Simulation summary

r2SCAN meta-GGA predicts that Al2InP3 [No. 9] has a density of 3.28 g/cm³, an energy above competing phases of 3 meV/atom and a cohesive energy of 3.91 eV/atom.

r2SCAN meta-GGA gives Sc2Te3 [Fddd] (no spin) a density of 5.17 g/cm³ and a cohesive energy of 4.42 eV/atom. Experiment gives Sc2Te3 (hexagonal) a density of 5.29 g/cm³ (298 K). Experiment gives Sc2Te3 (phase not stated) a cohesive energy of 4.38 eV per atom (heats of formation).